{"formula": "PdNi3TiHf2As4", "sg": "Pm", "xc": "DFT (r2SCAN)", "shortest Ni–As distance [Å]": 2.32, "shortest Pd–As distance [Å]": 2.49, "shortest Hf–As distance [Å]": 2.59, "shortest Ti–As distance [Å]": 2.65}
{"formula": "C6H4Ag2N4", "sg": "P21/c", "xc": "r²SCAN+rVV10", "shortest C–H distance [Å]": 1.08, "shortest C–N distance [Å]": 1.34, "shortest C–C bond length [Å]": 1.40, "shortest Ag–N distance [Å]": 2.07}
{"formula": "MnPd2Au", "sg": "P4/mmm", "xc": "DFT (r2SCAN)", "shortest Mn–Pd distance [Å]": 2.78, "shortest Pd–Au distance [Å]": 2.78}
{"formula": "Ca4Ni4Ge3", "sg": "Cmcm", "xc": "DFT (r2SCAN)", "shortest Ni–Ge distance [Å]": 2.38, "shortest Ca–Ni distance [Å]": 2.89, "shortest Ca–Ge distance [Å]": 2.91}